DFT results

O8P2W [C2/m, monoclinic], As at the P position (site 2 of 2), site fraction 1/8 by DFT (LDA) (remark: doubtful: it includes the strain energy of another functional's geometry) → substitutional energy 4.33 eV
Ca4Ag3Bi8 intermetallic [P-4m2, tetragonal], neutral Ca vacancy defect (11-fold site), calculated in a cell of 30 atoms by DFT-r2SCAN → D(E) averaged from about 0.4 eV below to about 0.4 eV above EF 0.485 states/eV per atom
MoRu2 intermetallic [P6_3/mmc, hexagonal], (0001) slab, 19.6 Å thick layer by rMS-RPBEl → surface energy 2.22 J/m2
lautite (AsCuS), (110) slab, 7.1 Å thick layer by DFT-HSE06 (remark: doubtful) → calculated minimum direct band gap 0.375 eV
niobium copper selenide NbCuSe2 [P6_3mc, hexagonal], neutral Nb vacancy defect, calculated in a cell of 32 atoms by MS1 → D(E) averaged from about 0.4 eV below to about 0.4 eV above EF 0.254 states/eV per atom
ordered GaP0.625Sb0.375 [R3, rhombohedral] by HSEsol → calculated E_LUMO − E_HOMO 0.190 eV
dibarium nitride (Ba2N) [R-3m, rhombohedral], (10-11) slab, 16.8 Å thick layer by DFT (LDA) → vacuum work function 2.23 eV
rhombohedral beta-CCuNS, Ni at the Cu position, site fraction 1/8 by DFT-PBEsol → substitutional energy 0.44 eV
ordered WVS2.5Te1.5 [Pm, monoclinic], neutral S-on-W antisite (3-fold site), supercell size: 24 atoms, reference: pure elements by DFT-r2SCAN (remark: doubtful: it includes the strain energy of another functional's geometry) → E_form 2.92 eV
potassium dichloroiodate (KICl2) [P6_3/mmc, hexagonal] by DFT-r2SCAN → lattice parameter a 4.970 Å, c lattice constant 15.55 Å, ρ_calc 2.365 g cm⁻³, average nearest-neighbour interatomic distance 2.717 Å, shortest interatomic contact 2.570 Å
MnCoO4 [Imma], (110) surface, 4.0 Å film by DFT (LDA) (remark: doubtful: it includes the strain energy of another functional's geometry) → surface energy 1.19 J/m2
lanthanum titanium aluminum germanide LaTiAlGe2 [I-4m2, tetragonal], (100) slab, 6.1 Å thick layer by PET-OMat-S (machine-learned potential) → surface energy 1.26 J/m2
Ti2Rh3 [I4/mmm], (001) surface, 14.9 Å film by PET-OMAD-S (machine-learned potential) → surface energy 1.69 J/m2
Zn3In intermetallic [Cmcm, orthorhombic], (010) slab, 12.6 Å thick layer by HSE12 (remark: doubtful: it includes the strain energy of another functional's geometry) → surface energy 0.40 J/m2
cesium sodium mercury telluride CsNaHgTe2 [I-4m2, tetragonal] by DD-RSH-CAM → calculated widest band gap in the vicinity of the Fermi level 1.473 eV, calculated E_LUMO − E_HOMO 1.473 eV
nickel(III) phosphate (NiPO4) [I4_1md, tetragonal] by PBEsol+DMFT → largest long-lived d-shell local moment in the paramagnetic state 0.877 Bohr magnetons, largest instantaneous d-shell magnetic moment 1.362 Bohr magnetons
BaCuAs [P63/mmc], neutral F interstitial, 24-atom cell by DFT-r2SCAN → max. displacement of host atoms 0.355 Å
GdNi7O12 [Im-3], Zn substituting for Ni (6-fold site), 1 in 14 by DFT-PBEsol → D(E) averaged from about 0.4 eV below to about 0.4 eV above EF 0.599 states/eV per atom, spin polarisation in the vicinity of the Fermi level -23.58 %, total magnetic moment per cell 20.98 Bohr magnetons, maximum site-projected spin moment 6.894 Bohr magnetons
ordered In0.6Al0.4N [I-4m2, tetragonal], neutral Al vacancy defect, calculated in a cell of 50 atoms by r²SCANh → calculated widest band gap in the vicinity of the Fermi level 0.760 eV, calculated E_LUMO − E_HOMO 0.760 eV, total magnetic moment per cell 3 Bohr magnetons, maximum site-projected spin moment 0.546 Bohr magnetons; vs experimental value: In0.6Al0.4N (alloy, P63mc): optical gap 2.3 eV (film, 298 K, apparent gap, high residual carrier concentration, optical transmittance)
GaIn2SeTe2 [I4mm, tetragonal] by r²SCAN+D4 → enthalpy of formation -0.37 eV/atom
ClF2IK2 [I4mm, tetragonal] by DFT-HSE06 → calculated VBM–CBM gap 2.76 eV
cobalt palladium silicide CoPdSi [P4/nmm, tetragonal], (100) slab, 10.5 Å thick layer by PBEsol+DMFT → largest long-lived d-shell local moment in the paramagnetic state 0.744 Bohr magnetons, largest instantaneous d-shell magnetic moment 1.488 Bohr magnetons, m*/m_band 1.788
CuGa2Ir2MnTi2 [P-4m2, tetragonal] by DFT-r2SCAN → D(E) averaged from about 0.4 eV below to about 0.4 eV above EF 0.338 states/eV per atom
Ba2OTe [P4/nmm, tetragonal], Sb at the Te position, 12.5% Sb substitution by LAK → total magnetic moment per cell 1 Bohr magnetons, maximum site-projected spin moment 0.269 Bohr magnetons